According to r2SCAN, tetragonal ZnAu2O4 [I41/amd] (absolute temperature 600 K) has a frequency below which heat is carried (50%) of 59 cm-1 and a frequency below which heat is carried (90%) of 177 cm-1.

According to r2SCAN+U, orthorhombic Sr4FeRuO8 [Cmmm] (absolute temperature 600 K) has a frequency below which heat is carried (50%) of 66 cm-1 and a frequency below which heat is carried (90%) of 317 cm-1.

According to r2SCAN, orthorhombic PtP2O6 [Pmna] (absolute temperature 600 K) has a frequency below which heat is carried (50%) of 65 cm-1 and a frequency below which heat is carried (90%) of 197 cm-1.

According to r2SCAN, rhombohedral Mo3S4 [R-3] (absolute temperature 300 K) has a frequency below which heat is carried (50%) of 48 cm-1 and a frequency below which heat is carried (90%) of 114 cm-1.